Simulation summary

With r²SCAN + spin-orbit coupling, we obtain for holes in ScInSe2 (R3m) (remark: The undoped crystal's own electrons and holes change the coefficient by 10 μV/K or more up to 10¹⁹ per cm³ at 300 K, up to 10¹⁹ at 600 K and up to 10²⁰ at 900 K, and the second set's often at heavier doping and lower temperature too. Those values, of which some even have their sign reversed, hang on the gap, and on giving electrons and holes the same relaxation time. r2SCAN usually makes a gap too narrow. HSE06 gives these bands a gap of 0.36 eV) a peak relaxation-time-normalized power factor at 300 K of 2.4 ×10¹⁰ W/(m K² s), a peak relaxation-time-normalized power factor at 600 K of 5.8 ×10¹⁰ W/(m K² s) and a peak relaxation-time-normalized power factor at 900 K of 9.8 ×10¹⁰ W/(m K² s).
Calculations on electron carriers in pyrite-type RuS2 (Pa-3, #205) with r²SCAN + spin-orbit coupling (remark: The undoped crystal's own electrons and holes change the coefficient by 10 μV/K or more up to 10¹⁸ per cm³ at 900 K, and the second set's often at heavier doping and lower temperature too. Those values hang on the gap, and on giving electrons and holes the same relaxation time. r2SCAN usually makes a gap too narrow. HSE06 gives these bands a gap of 1.72 eV) yield a peak relaxation-time-normalized power factor at 300 K of 2.5 ×10¹⁰ W/(m K² s), a peak relaxation-time-normalized power factor at 600 K of 6.8 ×10¹⁰ W/(m K² s) and a peak relaxation-time-normalized power factor at 900 K of 12 ×10¹⁰ W/(m K² s).
With HSE06 + spin-orbit coupling, we obtain for electron carriers in AlGaS3 (Cc, #9) a peak relaxation-time-normalized power factor at 300 K of 18 ×10¹⁰ W/(m K² s), a peak relaxation-time-normalized power factor at 600 K of 36 ×10¹⁰ W/(m K² s) and a peak relaxation-time-normalized power factor at 900 K of 52 ×10¹⁰ W/(m K² s).
Calculations on electron carriers in Ba4RbSb3O (I4/mcm, #140) with r²SCAN + spin-orbit coupling (remark: The undoped crystal's own electrons and holes change the coefficient by 10 μV/K or more up to 10¹⁸ per cm³ at 900 K, and the second set's often at heavier doping and lower temperature too. Those values hang on the gap, and on giving electrons and holes the same relaxation time. r2SCAN usually makes a gap too narrow. HSE06 gives these bands a gap of 1.51 eV) yield a peak relaxation-time-normalized power factor at 300 K of 41 ×10¹⁰ W/(m K² s), a peak relaxation-time-normalized power factor at 600 K of 53 ×10¹⁰ W/(m K² s) and a peak relaxation-time-normalized power factor at 900 K of 58 ×10¹⁰ W/(m K² s).
With DFT-HSE06, we obtain for holes in TmAgSi (P-62m) a peak relaxation-time-normalized power factor at 300 K of 6.7 ×10¹⁰ W/(m K² s), a peak relaxation-time-normalized power factor at 600 K of 13 ×10¹⁰ W/(m K² s) and a peak relaxation-time-normalized power factor at 900 K of 18 ×10¹⁰ W/(m K² s).
Calculations on electron carriers in WBi2O6 (Cmc21, #36) with HSE06 + spin-orbit coupling yield a peak relaxation-time-normalized power factor at 300 K of 6.7 ×10¹⁰ W/(m K² s), a peak relaxation-time-normalized power factor at 600 K of 13 ×10¹⁰ W/(m K² s) and a peak relaxation-time-normalized power factor at 900 K of 20 ×10¹⁰ W/(m K² s).
Calculations on electron carriers in BeCu2GeTe4 (I-4, #82) with r²SCAN + spin-orbit coupling (remark: The undoped crystal's own electrons and holes change the coefficient by 10 μV/K or more up to 10¹⁹ per cm³ at 300 K, up to 10¹⁹ at 600 K and up to 10²⁰ at 900 K, and the second set's often at heavier doping and lower temperature too. Those values hang on the gap, and on giving electrons and holes the same relaxation time. r2SCAN usually makes a gap too narrow. HSE06 gives these bands a gap of 0.52 eV) yield a (PF/τ)_max (300 K, abs(S) ≥ 100 μV/K) of 3.9 ×10¹⁰ W/(m K² s) and a (PF/τ)_max (600 K, abs(S) ≥ 100 μV/K) of 15 ×10¹⁰ W/(m K² s).
With HSE06 + spin-orbit coupling, we obtain for electrons in YNiSb (F-43m) a peak relaxation-time-normalized power factor at 300 K of 21 ×10¹⁰ W/(m K² s), a peak relaxation-time-normalized power factor at 600 K of 53 ×10¹⁰ W/(m K² s) and a peak relaxation-time-normalized power factor at 900 K of 89 ×10¹⁰ W/(m K² s).